Computed values

Ba1 Sb1 Si1 (space group No. 187) by DFT (PBEsol) → B$_0$ 40 GPa
Ga1 Ge1 P1 (space group No. 156), shear strain of +3% between the [0001] and [11-20] directions by MS-PBEl → strain-induced change in total energy 2.137 meV per atom, shearing stress (τ) 1.474 GPa
BaYCuS3 (space group Cmcm) by HISS → theoretical lowest direct bandgap 2.819 eV
As2 In3 N1 (space group No. 156), under uniaxial strain of -3% in the [0001] direction by optB88-vdW → mean density of states in a window of roughly ±0.2 eV centred on E$_F$ 0.115 states/eV per atom
C1 Mo2 N2 Ti1 (space group No. 156) by DFT (PBEsol) → mean density of states in a window of roughly ±0.2 eV centred on E$_F$ 0.391 states/eV per atom, spin polarization ratio near the Fermi energy -5.42 %, VRH shear modulus G 208.8 GPa, Young's modulus E in the Hill approximation 518.3 GPa, stiffness matrix element C11 596.2 GPa, stiffness matrix element C12 223.5 GPa
Bi3 O2 S3 (space group No. 139) by rVV10 (remark: without LO-TO splitting) → ω$_{max}$(Γ) 489 cm⁻¹
Nb1 Si1 Y1 (space group No. 129) by HISS → theoretical band gap 0.00 eV
ScInAl2N4 (space group P-4m2) by TASK → directionally averaged hole effective mass (harmonic mean) 1.008 mₑ
Ge1 Pt1 S2 Se2 (space group No. 44) by rev-vdW-DF2 → E$_f$ -0.38 eV/atom
Mo2 Ni1 Pt1 Ti8 (space group No. 139), +0.75% (100) biaxial strain by EAM (force field) → mean atomic volume 16.6 Å^3/atom
Mg2AuIn (space group Fm-3m) by DFT-LDA → mean atomic volume 18.7 Å^3/atom
In1 O2 V1 (space group No. 166), shear strain of +3% between the [0001] and [1-100] directions by r2SCAN meta-GGA → net spin moment 0.46 μ_B/atom